Simulation summary

We ran SCAN+rVV10 on michenerite (PdBiTe) and found that its near-Fermi-level density of states (DOS, window half-width ≈ 0.4 eV) is 0.435 states/eV per atom.

When the (100) facet of monoclinic BiMnSe3 (bismuth manganese selenide) (#11) (12.0 Å film) is calculated with DFT-LDA, the vacuum work function is 4.95 eV.